crystal & space group & theory & result \\
\hline
Zn$_{3}$Al$_{4}$Cr$_{2}$O$_{12}$ & No. 12 & Meep, on r2SCAN+U with the gap of HSE06 & wire-grid polarizer extinction ratio at 193 nm 4.8 dB; 193 nm transmittance as a wire-grid polarizer 71 % \\
Ba$_{4}$Ga$_{2}$O$_{7}$ & No. 14 & r2SCAN meta-GGA & magnetization M 0.00 μB per atom \\